[r2SCAN] ZrSnS2Se2 (space group Cm), Bi substituting for Sn (5-fold site), 1 in 4: unit-cell parameter a = 13.55 Å, cell length b = 7.495 Å, length of lattice vector c = 7.562 Å, average of the 5 shortest interatomic distances from the doping site = 2.797 Å, lattice volume change on a per-atom basis = 2.198 %
[r2SCAN] Cu10Sn3 (space group P63/m), Bi substituting for Sn, 1 in 6: unit-cell parameter a = 7.341 Å, length of lattice vector c = 7.913 Å, average of the 13 shortest interatomic distances from the doping site = 2.857 Å, lattice volume change on a per-atom basis = 1.909 %
[r2SCAN] PbZr3O7 (space group P21/m), N substituting for O (site 6 of 7), 1 in 28: unit-cell parameter a = 7.013 Å, cell length b = 4.004 Å, length of lattice vector c = 11.63 Å, average of the 4 shortest interatomic distances from the doping site = 2.163 Å, lattice volume change on a per-atom basis = -0.671 %
[r2SCAN] ordered Sc5Sb1.5As1.5 (space group P-62m): unit-cell parameter a = 8.199 Å, length of lattice vector c = 5.814 Å
[r2SCAN] Y2SrTe4 (space group P2/m): unit-cell parameter a = 7.579 Å, cell length b = 4.465 Å, length of lattice vector c = 8.068 Å
[r2SCAN] Co4FeCuSe8 (space group I-4m2) (remark: not the ground state): unit-cell parameter a = 7.083 Å, length of lattice vector c = 10.02 Å
[r2SCAN] KAu (potassium auride) (space group Pm-3m): unit-cell parameter a = 3.929 Å, volumetric mass density = 6.465 g/cc, mean nearest-neighbour distance = 3.402 Å, average distance from K to its 8 nearest neighbors = 3.402 Å
[r2SCAN] Sn2IrRhBa (space group P4/nmm): unit-cell parameter a = 4.659 Å, length of lattice vector c = 10.75 Å
[r2SCAN] M'-yttrium orthotantalate (space group P2/c), Sr_Y defect, 1 in 4: unit-cell parameter a = 5.148 Å, cell length b = 5.526 Å, length of lattice vector c = 5.372 Å, average of the 8 shortest interatomic distances from the doping site = 2.509 Å, lattice volume change on a per-atom basis = 3.281 %
[r2SCAN] Ni2PdPtFe6 (space group P4mm): unit-cell parameter a = 2.685 Å, length of lattice vector c = 17.32 Å, volumetric mass density = 10.03 g/cc, mean nearest-neighbour distance = 2.531 Å, shortest interatomic distance = 2.452 Å
[PBEsol] Cd6SeTe5 (space group C2): unit-cell parameter a = 7.670 Å, cell length b = 4.494 Å, length of lattice vector c = 20.31 Å
[r²SCAN+D3(BJ)] Sn3Ti2S6Se4 (space group P3m1): unit-cell parameter a = 3.629 Å, length of lattice vector c = 29.93 Å